Task: estimate the SCAN+rVV10 result for CsRbK2Cl4 (P2/m) (remark: doubtful).
Answer: harmonic average of the effective mass of holes over crystal directions 1.794 m_0

Q: What does DFT (PBEsol) give for In2MgN4Si (I-42m) (+0.8% biaxial strain in the (001) plane)?
A: The harmonic average of the effective mass of holes over crystal directions is 0.927 m_0, the strain energy is 0.750 meV/atom and the mean in-plane stress σ∥ (positive = tensile) is 1.216 GPa.

Task: estimate the r2SCAN+D3(BJ) result for C4H8N2O4 (C2/m) (+2.4% shear strain between [100] and [010]) (remark: doubtful).
Answer: harmonic average of the effective mass of holes over crystal directions 5.433 m_0

Task: estimate the rVV10 result for CdSn3O4 (cadmium tin oxide) (I4mm).
Answer: harmonic average of the effective mass of holes over crystal directions 0.815 m_0